{"formula": "triclinic AgIn6Sn", "sg": "No. 2", "xc": "r2SCAN", "second-order elastic constant C45 [GPa]": -1.5, "second-order elastic constant C46 [GPa]": -2.2, "second-order elastic constant C56 [GPa]": -0.2}
{"formula": "VMnRu2", "sg": "P4/mmm", "xc": "r2SCAN", "second-order elastic constant C11 [GPa]": 406, "second-order elastic constant C12 [GPa]": 123, "second-order elastic constant C13 [GPa]": 185, "second-order elastic constant C33 [GPa]": 358, "second-order elastic constant C44 [GPa]": 149, "second-order elastic constant C66 [GPa]": 106}
{"formula": "trigonal Zr8C3Sb2N3", "sg": "No. 164", "xc": "r2SCAN", "second-order elastic constant C11 [GPa]": 275, "second-order elastic constant C12 [GPa]": 135, "second-order elastic constant C13 [GPa]": 140, "second-order elastic constant C33 [GPa]": 286, "second-order elastic constant C44 [GPa]": 121, "second-order elastic constant C14 [GPa]": 0.9}
{"formula": "tetragonal ZrBi2", "sg": "No. 140", "xc": "r²SCAN+rVV10", "second-order elastic constant C11 [GPa]": 155, "second-order elastic constant C12 [GPa]": 43.0, "second-order elastic constant C13 [GPa]": 57.1, "second-order elastic constant C33 [GPa]": 119, "second-order elastic constant C44 [GPa]": 35.4, "second-order elastic constant C66 [GPa]": 47.7}
{"formula": "tetragonal SmTiGe", "sg": "No. 139", "xc": "r2SCAN", "second-order elastic constant C11 [GPa]": 136, "second-order elastic constant C12 [GPa]": 62.8, "second-order elastic constant C13 [GPa]": 55.9, "second-order elastic constant C33 [GPa]": 153, "second-order elastic constant C44 [GPa]": 56.1, "second-order elastic constant C66 [GPa]": 91.2}
{"formula": "CsBaPS4", "sg": "Pnma", "xc": "r²SCAN+rVV10", "second-order elastic constant C44 [GPa]": 15.3, "second-order elastic constant C55 [GPa]": 15.2, "second-order elastic constant C66 [GPa]": 9.3}
{"formula": "CuP4N7", "sg": "Pmn21", "xc": "r2SCAN", "second-order elastic constant C44 [GPa]": 74.6, "second-order elastic constant C55 [GPa]": 64.7, "second-order elastic constant C66 [GPa]": 102}
{"formula": "tetragonal Pt4Cu3Sb", "sg": "No. 139", "xc": "r2SCAN", "second-order elastic constant C11 [GPa]": 275, "second-order elastic constant C12 [GPa]": 162, "second-order elastic constant C13 [GPa]": 180, "second-order elastic constant C33 [GPa]": 236, "second-order elastic constant C44 [GPa]": 71.0, "second-order elastic constant C66 [GPa]": 83.4}